DFT results

crystal; system; theory; remark; effect of solute on work of separation, per solute atom, Rice-Wang (positive = cohesion-enhancing, negative = embrittling), ground-state solute site on either fracture surface [eV]; change in work of separation per area, solute in the most favourable surface site on either side of the fracture [J/m2]
Zr at the Σ9 (114)[1-10] symmetric tilt grain boundary in fcc Cu; one solute atom per 1.08 nm²; DFT (r2SCAN); only its sign was checked against measurements; 0.24; 0.04
V segregated at the Σ5 (310)[001] symmetric tilt grain boundary in bcc Mo; one solute atom per 0.78 nm²; DFT (r2SCAN); only its sign was checked against measurements; -0.08; -0.02